Calculated properties

We ran HSE06+D3(BJ) on TiSn3Se8 (P2/m) (+3.6% uniaxial strain along [100]) and found that its density of states within about 0.4 eV of the Fermi level is 0.127 states/eV per atom, its energy relative to the unstrained cell is 9.338 meV/atom and its uniaxial stress, positive in tension is 3.452 GPa.